compound & case & functional & remark & ⁷⁵As isotropic hfcc [MHz] & ⁷⁵As dipolar hyperfine coupling A_dip (A∥ = A_iso + 2A_dip) [MHz] \\
\hline
cubic gallium arsenide & Fe interstitial defect, charge +2, spin 2, about C3v symmetry, nucleus: As with 4 Ga at 2.51 to 2.52 Å and 1 Fe at 2.61 Å, 2.61 Å from the atom with the most spin & DD-PBE0 on HSE06 geometries & the isotropic part lacks core polarization & 6.07 & -3.78 \\